First-principles data

Q: What does r²SCAN give for a Zn_i center in ditantalum nitride (Ta2N) (space group P-31m, no. 162) (remark: not checked against measurements; it pushes an atom of N off its site)?
A: The heat of solution of Zn from bulk zinc is 5.52 eV.

Q: What does r2SCAN with HSE06 band edges give for a P_N center in anosovite-type tantalum(V) nitride (on the 8f site with 4 Ta neighbours at a mean 2.12 Å, with chemical potentials relative to the elements of -0.37 eV for P and -1.02 eV for N) (remark: not checked against measurements)?
A: The formation energy E_f of the defect with charge +2 for a Fermi level at the top of the valence band is -0.14 eV.

Q: What does rev-vdW-DF2 on r2SCAN+rVV10 geometries give for a lone F atom on a substrate-free monolayer of hexagonal BN with one vacant N site (the relaxed defect's two sides differ, and one is called the upper) (remark: barely checked against measurements)?
A: The adsorption energy E_ads at the most favourable site (referenced to the free atom, positive means bound) is 6.76 eV, the deepest-site energy referenced to half the gas-phase F2 energy, negative if favorable is -5.58 eV and the lowest-energy-site energy relative to adsorption on the pristine layer is -4.68 eV.

Task: estimate the HSE06 result for an O vacancy decorated with 2 H atoms in the interfacial region of Al2O3 on Al0.25Ga0.75N(0001) (0.8 Å into the amorphous Al2O3 from interface 1, the Ga face, (0001), of Al0.25Ga0.75N against Al2O3) (remark: one site in one model; shallow levels aren't counted; the passivant doesn't stay bonded at the defect; includes a wider rearrangement of the stack; its depth differs with its charge).
Answer: stable charge state at the VBM of Al0.25Ga0.75N 4 e and stable charge state at the CBM of Al0.25Ga0.75N 0.00 e

Q: What does DD-PBE0 give for interstitial F in amorphous In-Ga-Zn oxide (In:Ga:Zn = 5:1:6) (remark: a learned potential made the glass; not checked against measurements; a lower hop is often missed; one hop doesn't show how mobile it is)?
A: The σ_site of the lowest single-jump barrier for F migration, charge -1 is 0.49 eV.

Q: What does HSE06 give for hafnium on the gallium site near the interface of a-Al2O3 on a-InGaZnO4 (0.4 Å into the amorphous InGaZnO4 from interface 2, at a site bonded to 5 O, Fermi level at the VBM of amorphous InGaZnO4, against hcp Hf and α-Ga) (remark: one site in one model; a hybrid's energy for a metal is a doubtful reference; not checked against measurements)?
A: The ΔEf, charge state +1 is -7.47 eV.

Q: What does r2SCAN+rVV10//rev-vdW-DF2 give for SiH2CH3 adsorbed on Si-terminated IrSi(011) (axes b < a < c) precovered with 7.6 Si per nm² (1.57 nm² cell) (remark: the same calculation in rev-vdW-DF2 missed its lab check on clean surfaces)?
A: The ΔEf (vs. CH4(g), SiH4(g), H2(g)) is -0.67 eV and the adsorption energy penalty vs. the clean surface (positive = weaker binding) is 0.91 eV.

Q: What does r2SCAN+rVV10 give for the reaction Si-C + CH3OH → Si-OCH3 + H-C of one molecule with one Si-C bond in hydrogenated amorphous silicon carbide (a-SiC:H, 42 at.% H, Si40C44H60 cell) (at one 1.91 Å bond picked for a low transition state, with the attacked Si bonded to 1 H and 3 C, and the leaving C to 1 H and 3 Si at angles of 101°, 103° and 131° to the bond) (remark: barely checked against measurements; the glass is a bond-switching model; probably about 0.2 eV too low, to judge by coupled cluster on molecules)?
A: The transition-state energy relative to the gas-phase molecule and pristine glass is 1.31 eV and the activation energy Ea from the lowest-energy pre-reaction state at the bond is 1.08 eV.

Task: estimate the rev-vdW-DF2 result for SiH2CH3 adsorbed on Si-terminated MnP-type RhSi(011) (axes b < a < c) precovered with 8.8 Cl per nm² (1.58 nm² cell) (remark: this method missed its lab check on clean surfaces).
Answer: ΔEf (vs. CH4(g), SiH4(g), H2(g)) -0.58 eV and adsorption energy penalty vs. the clean surface (positive = weaker binding) 0.45 eV

Q: What does r²SCAN give for F on O's site in amorphous Ga-Zn oxide (Ga:Zn = 5:1) (at an O site originally bonded to Ga at 1.84 Å, Ga at 1.86 Å, Zn at 2.03 Å, Fermi level at the conduction band minimum, against ½F2 and ½O2) (remark: a learned potential made the glass; not checked against measurements; one site in one model; it settled at another place or with other bonds)?
A: The ΔEf (charge +1) is -0.20 eV.

Q: What does r²SCAN give for a K_Ta center in tantalum mononitride (TaN) (space group P-6m2, no. 187) (rich limits set by the pure elements or spontaneous vacancies, ignoring other compounds) (remark: not checked against measurements; a structure wasn't relaxed in its final electronic state)?
A: The solution energy of K under Ta-rich conditions, relative to bulk K is 7.05 eV and the solution energy of K under N-rich conditions, relative to bulk K is 4.40 eV.

Task: estimate the ωB97M-V/SMD//B3LYP-D4 result for aqueous-phase rupture of the Si–H bond of SiF3-H by the OH⁻ anion, with the N(CH3)4⁺ cation (3 further explicit waters, etchant at 1 mol/L, its parts already together, an alternative to the lowest path found, associative path) (remark: this method missed its lab check; rough, as a constrained structure stands in for a saddle).
Answer: Gibbs free energy of activation ΔG‡ at 25 °C for the greatest climb from the reactants or any previously reached minimum 111.3 kJ mol⁻¹